Computed values

crystal, space group, case, functional, remark, isotropic ⁹¹Zr hyperfine coupling a [MHz]
monoclinic zirconium oxide, P2_1/c, "complex of Ti replacing Zr and Y replacing Zr, charge 0, spin 1/2, about C1 symmetry, nucleus: Zr with 7 O at 2.01 to 2.35 Å, 2.19 Å from the atom with the most spin", HSE06 hybrid DFT, "a lower, rearranged state exists; the isotropic part is numerically unsure by about 3 MHz; the isotropic part lacks core polarization", 11.9